Within PET-MAD-S 1.6+D3(BJ) (machine-learned potential), the magnesium mercury cadmium sulfide MgHgCdS$_{3}$ in No. 156 is found to have a G$_{VRH}$ of 14.99 GPa, an isotropic Young's modulus in the Voigt–Reuss–Hill (VRH) scheme of 41.47 GPa, a C$_{11}$ of 80.15 GPa, a C$_{12}$ of 53.47 GPa, a C$_{13}$ of 43.51 GPa and a C$_{33}$ of 92.76 GPa. intermetallic VFeIrNi in No. 47 (+1% biaxial strain parallel to (001), zero out-of-plane strain) was studied in PBEsol (remark: doubtful), where its mean nearest-neighbour distance equals 2.573 Å, its minimum first-shell distance around V equals 2.573 Å and its longest V bond length in the first coordination shell equals 2.592 Å. TaWS4 in P-6m2 was studied in rSCAN, where its N(E) within ~0.2 eV of E$_{F}$ equals 0.399 states/eV per atom. NbOI$_{2}$ (niobium oxydiiodide) in No. 12 was studied in r²SCAN+D3(BJ) (remark: doubtful), where its direction-averaged hole mass m$_{h}$ (harmonic mean) equals 1.700 m_0. Within r2SCAN, the hafnium zirconium oxide Hf$_{3}$ZrO$_{8}$ in No. 121 (+1% equibiaxial strain in (001)) is found to have a calculated min. direct gap of 4.940 eV. Sc3NiZn2 in P-3m1 (at 9 GPa) was studied in r2SCAN, where its volume strain ε$_{V}$ equals -7.914 %. the lead cadmium tin telluride Pb$_{2}$CdSnTe$_{4}$ in No. 166 was studied in PBEsol, where its V/N equals 31.1 Å^3/atom. intermetallic RuTi$_{3}$Al$_{4}$ in No. 123 was studied in BLYP, where its N(E) within ~0.2 eV of E$_{F}$ equals 0.904 states/eV per atom. Within HSE06+D3, AlIn2Se3 in P1 is found to have a V/N of 28.4 Å^3/atom. CaV4O10 in Pmm2 (spins ferromagnetic) was studied in HLE17, where its magnetization M equals 0.13 μ_B/atom. Within SCAN+rVV10, intermetallic RuAl$_{2}$ in No. 225 is found to have a N(E) within ~0.2 eV of E$_{F}$ of 0.381 states/eV per atom and an average Fermi velocity of 8.133 10⁵ m/s. Within r²SCAN+SOC, the yttrium tin germanide YSnGe in No. 194 is found to have a formation energy of -0.39 eV per atom. Within evGW0@r²SCAN, BaCu2O2 in I41/amd is found to have a calculated min. direct gap of 2.164 eV. Within AM05, Cr2P in Pnma (remark: doubtful: it includes the strain energy of another functional's geometry) is found to have a formation energy of -0.44 eV per atom. Ti$_{3}$Cu$_{4}$SiGe in No. 174 was studied in PET-OMAD-S (machine-learned potential), where its lowest optical phonon frequency at Γ (imaginary shown as negative) equals 106.7 1/cm. Within GAM, Zn$_{3}$HgSe$_{2}$Te$_{2}$ in No. 38 (in the Cd$_{3}$HgSe$_{2}$Te$_{2}$ lattice) (remark: doubtful: the gap is so narrow that the bands may be crossed or inverted) is found to have a calculated min. direct gap of 0.041 eV. SnHg3S4 in I-42m was studied in r2SCAN (remark: doubtful: it includes the strain energy of another functional's geometry), where its configurational energy (I$\bar{4}$2m ordering taken as zero) equals -0.002 meV/atom. CaCdOS in No. 186 was studied in PBEsol+D3(BJ), where its C$_{13}$ equals 57.88 GPa, its C$_{33}$ equals 113.8 GPa, its C$_{44}$ equals 30.27 GPa, its Voigt-Reuss-Hill Poisson ratio ν$_{VRH}$ equals 0.328, its longitudinal acoustic velocity (polycrystalline average) equals 5.163 km/s and its transverse acoustic velocity v$_{T}$ in polycrystalline form equals 2.612 km/s. Within PBEsol, the barium tin sulfide Ba$_{3}$SnS$_{4}$ in No. 123 is found to have a formation energy of -1.68 eV per atom. intermetallic AgNi$_{8}$In$_{3}$ in No. 160 was studied in PET-OMat-S (machine-learned potential), where its V/N equals 13.7 Å^3/atom. Within OFR2, intermetallic In$_{2}$AgAu$_{3}$Sn$_{3}$ in No. 156 ([11$\bar{2}$0]–[0001] shear strain: +6.75%) is found to have a calculated band gap of 0.00 eV. Within SOGGA11-X, C$_{12}$H$_{10}$P$_{2}$Te$_{2}$ in No. 1 (under 2 GPa pressure) is found to have a calculated band gap of 2.77 eV. intermetallic NbRhCo$_{4}$ in No. 216 (++−− spin pattern) was studied in MS-PBEl, where its N(E) within ~0.2 eV of E$_{F}$ equals 1.339 states/eV per atom and its highest spin moment of any atom equals 1.100 μ_B. Within PBEsol, CoMo2Si2 in C2/m is found to have a V/N of 13.0 Å^3/atom. HfZr2O in C2 (at 3 GPa) was studied in MGGAC, where its N(E) within ~0.2 eV of E$_{F}$ equals 0.525 states/eV per atom. Within r2SCAN, intermetallic ZrRuCoGa in No. 216 is found to have a Voigt-Reuss-Hill Poisson ratio ν$_{VRH}$ of 0.289, a longitudinal acoustic velocity (polycrystalline average) of 5.962 km/s, a transverse acoustic velocity v$_{T}$ in polycrystalline form of 3.248 km/s and a θ$_{D}$^el of 442.3 K. Within LDA, PbGe$_{4}$Se$_{5}$ in No. 71 is found to have a calculated band gap of 0.00 eV. the yttrium scandium aluminum nitride YSc$_{4}$AlN$_{6}$ in No. 10 was studied in PBEsol (remark: doubtful: the gap is so narrow that the bands may be crossed or inverted), where its calculated band gap equals 0.04 eV. intermetallic ZrGa$_{3}$ in No. 139 was studied in PBEsol, where its N(E) within ~0.2 eV of E$_{F}$ equals 0.278 states/eV per atom, its average Fermi velocity equals 7.339 10⁵ m/s, its G$_{VRH}$ equals 81.77 GPa, its isotropic Young's modulus in the Voigt–Reuss–Hill (VRH) scheme equals 196.9 GPa, its C$_{11}$ equals 198.5 GPa and its C$_{12}$ equals 96.82 GPa. Ni$_{3}$N (trinickel nitride) in No. 182 (+2% equibiaxial strain in (10$\bar{1}$0)) was studied in PBEsol, where its N(E) within ~0.2 eV of E$_{F}$ equals 0.612 states/eV per atom, its strain energy equals 7.133 meV/atom and its average in-plane normal stress (+ tensile, − compressive) equals 5.909 GPa. intermetallic Fe$_{3}$Sn$_{4}$ in No. 12 (under 1.5 GPa pressure) was studied in r2SCAN, where its N(E) within ~0.4 eV of E$_{F}$ equals 0.471 states/eV per atom and its highest spin moment of any atom equals 2.643 μ_B. Within PET-MAD-S 1.6 (machine-learned potential), Ba$_{2}$CdSe$_{2}$F$_{2}$ in No. 115 (remark: without LO-TO splitting) is found to have a highest optical phonon frequency at Γ of 285 1/cm.